First-principles data

formula & symmetry & case & method & remark & electron affinity (EA) [eV] & experiment \\
\hline
AlGa$_{2}$As$_{2}$Sb(100) surface & #31 & film 6.2 angstroms in thickness & HSE06@PBE & - & 4.6 & - \\
B$_{3}$PN$_{2}$ & - & two-dimensional (2D) nanosheet & HSE06@PBE & - & 2.1 & - \\
MgSc2GeO6 & P21/c & (010) surface, 5.3 Å film & PBEsol & - & 2.9 & - \\
SnPbO$_{2}$ & #11 & two-dimensional (2D) nanosheet, 2-layer-thick film & r²SCAN & - & 2.7 & - \\
Pb2SSe & P4/nmm & (100) surface, 8.6 Å film & PBEsol & - & 3.6 & - \\
Al$_{4}$Te$_{2}$SeS & - & two-dimensional (2D) nanosheet & LDA & doubtful & 4.1 & - \\
cesium triiodide(010) surface & #62 & film 13.6 angstroms in thickness & PBE0@PBE & - & 3.3 & - \\
Ga2PAs & P3m1 & (11-20) surface, 7.8 Å film & PBEsol & - & 3.9 & - \\
BiSrO$_{2}$I(100) surface & #63 & film 5.9 angstroms in thickness & HSEsol & - & 3.5 & - \\
akimotoite (magnesium metasilicate) & #148 & (0001) slab, film 4.6 angstroms in thickness & r²SCAN & - & 0.9 & - \\
3R-tungsten disulfide & #160 & two-dimensional (2D) nanosheet, 3-layer-thick film & PBE0@PBE & doubtful & 3.3 & - \\
ZnCaO$_{2}$(11$\bar{2}$0) surface & #166 & film 4.8 angstroms in thickness & BLYP+D3 & - & 2.2 & - \\
Zn$_{3}$Cd$_{2}$S$_{3}$Se$_{2}$(11$\bar{2}$0) surface & #160 & film 3.9 angstroms in thickness & LDA & - & 3.8 & - \\
In3P2As & P3m1 & (11-20) surface, 6.2 Å film & LDA & - & 4.9 & - \\
AlGa$_{2}$PAs$_{2}$(11$\bar{2}$0) surface & #156 & film 6.0 angstroms in thickness & PBE+D3(BJ) & - & 4.8 & - \\
Bi4InSbTe9 & Cm & sheet, 2 layers & r2SCAN+D4 & doubtful & 4.8 & - \\
TiSiC2 & R3m & (11-20) surface, 9.6 Å film & HSE03 & - & 3.2 & - \\
boron arsenide & #194 & two-dimensional (2D) nanosheet, 2-layer-thick film & vdW-DF-cx & - & 4.8 & - \\
zinc-blende SiGe & F-43m & (110) surface, 13.9 Å film, hydrogen-capped & LDA & - & 3.7 & - \\
GaInSe$_{2}$ & - & two-dimensional (2D) nanosheet & vdW-DF-C09 & doubtful & 4.4 & - \\
H$_{2}$NiO$_{2}$ & #164 & two-dimensional (2D) nanosheet, 2-layer-thick film & HSE03 & - & 1.2 & - \\
antimony selenide & #62 & two-dimensional (2D) nanosheet, 2-layer-thick film & HSE06+D3(BJ) & - & 4.1 & Sb2Se3 (Pnma): electron affinity 4.15 eV \\
alpha-cristobalite-like CO2 & P41212 & (001) surface, 8.5 Å film & LDA & - & 3.9 & - \\
Bi$_{4}$Sb$_{2}$STe$_{8}$ & #12 & two-dimensional (2D) nanosheet, 2-layer-thick film & PBE & - & 4.4 & - \\
Ge$_{2}$SSe & #11 & two-dimensional (2D) nanosheet, 3-layer-thick film & rev-vdW-DF2 & - & 3.8 & - \\
GeCrTe$_{3}$ & #148 & two-dimensional (2D) nanosheet, 2-layer-thick film & r2SCAN+D3(BJ) & - & 4.6 & - \\
β-gallium(II) sulfide & #194 & two-dimensional (2D) nanosheet, 2-layer-thick film & LDA & - & 4.3 & - \\
InAlO3 & C2/m & (100) surface, 19.2 Å film & LDA & - & 4.8 & - \\
ilmenite-type sodium niobate(10$\bar{1}$1) surface & - & film 17.9 angstroms in thickness & PBE & - & 2.6 & - \\
Sn$_{2}$ZrSeS$_{5}$ & - & two-dimensional (2D) nanosheet & r²SCAN & doubtful & 5.6 & - \\
Ta2O5 & Pmmn & (010) surface, 6.6 Å film & PBE & - & 3.7 & Ta2O5 (phase not stated): electron affinity 3.3 eV \\
HgPbTe$_{2}$ & #160 & two-dimensional (2D) nanosheet, 3-layer-thick film & HSE06@PBE & doubtful & 4.6 & - \\